With GGA-PBEsol, we obtain for Sr2In (space group I4/mmm) a wavenumber of the lowest-lying optical phonon at the Brillouin zone centre (negative if imaginary) of 81.19 cm-1, a phonon contribution to the basal-plane electrical resistivity at 300 K of 35.66 uOhm cm, a c-axis resistivity due to electron-phonon scattering at 300 K of 35.27 uOhm cm, an electron-phonon coupling parameter of 0.432 and an electron mean free path λ (300 K) of 6.072 nm.
With GGA-PBEsol, we obtain for TlAlPAs (space group R3m) a wavenumber of the lowest-lying optical phonon at the Brillouin zone centre (negative if imaginary) of 31.06 cm-1.
Calculations on Hg4ZnS4Se (space group R3m) (on the lattice of Cd4ZnS4Se) with r²SCAN yield a wavenumber of the lowest-lying optical phonon at the Brillouin zone centre (negative if imaginary) of 16.70 cm-1.
Calculations on Hf3ZrCN3 (space group Pm-3m) ((110) in-plane biaxial strain of -0.8%) with r²SCAN yield a wavenumber of the lowest-lying optical phonon at the Brillouin zone centre (negative if imaginary) of 152.0 cm-1.